compound & space group & case & method & remark & result \\
\hline
HfZrSe4 & C2/m & - & optB88-vdW & - & hole effective mass (harmonic mean over directions) 0.305 m₀ \\
monoclinic Al4AsP3 & Cm, No. 8 & - & DFT-r2SCAN & - & hole effective mass (harmonic mean over directions) 0.415 m₀ \\
ZrSnGeSi3N8 & R3m & - & GLLB-SC & - & hole effective mass (harmonic mean over directions) 0.522 m₀ \\
tetragonal HfGeZrTiO8 & I-4, No. 82 & - & WC & - & hole effective mass (harmonic mean over directions) 2.023 m₀ \\
Janus SnSSe & P3m1 & sheet, 4 layers & DFT-r2SCAN & - & hole effective mass (harmonic mean over directions) 0.453 m₀ \\
rhombohedral MgGeN2 & R3m, No. 160 & - & DFT-PBEsol & doubtful: the gap is so narrow that the bands may be inverted & hole effective mass (harmonic mean over directions) 0.306 m₀ \\
trigonal GaAl5N4P2 & P31m, No. 157 & - & DFT-PBEsol & - & hole effective mass (harmonic mean over directions) 0.589 m₀; Hill shear modulus 74.07 GPa; modulus of elasticity (Hill average) 188.7 GPa; elastic stiffness constant C11 245.4 GPa; elastic stiffness constant C12 93.42 GPa; elastic stiffness constant C13 76.35 GPa \\
triclinic ZnMg3Cl8 & P1, No. 1 & - & DFT-r2SCAN & doubtful & hole effective mass (harmonic mean over directions) 2.121 m₀ \\
monoclinic CdZnMg3O5 & P2/m, No. 10 & - & DFT-PBE & doubtful & hole effective mass (harmonic mean over directions) 1.162 m₀ \\
orthorhombic RuAsP & Pmn21, No. 31 & - & DFT-PBEsol & - & hole effective mass (harmonic mean over directions) 0.917 m₀; Hill shear modulus 128.4 GPa; modulus of elasticity (Hill average) 313.2 GPa; Voigt-Reuss-Hill Poisson ratio ν_VRH 0.220; longitudinal acoustic velocity (polycrystalline average) 6.938 km/s \\
Sr2HfPbO6 & P4/mmm & - & DFT-PBEsol & doubtful & hole effective mass (harmonic mean over directions) 1.171 m₀ \\
ScInTa2O8 & P2 & - & DFT-PBE & doubtful & hole effective mass (harmonic mean over directions) 2.922 m₀ \\
In3GaAl2P6 & P1 & - & DFT-PBE & - & hole effective mass (harmonic mean over directions) 0.226 m₀; alloy formation enthalpy from the Imm2 parent compounds Ga2AlP3 and In2AlP3 6.461 meV atom⁻¹ \\
orthorhombic ZnCd3S2Te2 & Cmm2, No. 35 & - & DFT-PBEsol & - & hole effective mass (harmonic mean over directions) 0.177 m₀; Hill shear modulus 17.38 GPa; modulus of elasticity (Hill average) 46.95 GPa; frequency of the highest optical mode at Γ in the computed cell 258.8 cm⁻¹; Voigt-Reuss-Hill Poisson ratio ν_VRH 0.350; longitudinal acoustic velocity (polycrystalline average) 3.726 km/s \\
orthorhombic Zn3CdSe2Te2 & Cmm2, No. 35 & - & DFT-r2SCAN & - & hole effective mass (harmonic mean over directions) 0.245 m₀ \\
rhombohedral GeSb2SeTe3 & R3m, No. 160 & - & r2SCAN+rVV10 & - & hole effective mass (harmonic mean over directions) 0.093 m₀ \\